First-principles data

ScLuCS in R3m, No. 160 was studied in PET-OMat-S (machine-learned potential) (remark: without LO-TO splitting), where its top optical phonon equals 507 cm-1.

Within MACE-MPA-0 (machine-learned potential), InCuAsO4 in I-4 (on the lattice of AgCuAsO4) (remark: without LO-TO splitting) is found to have a top optical phonon of 718 cm-1.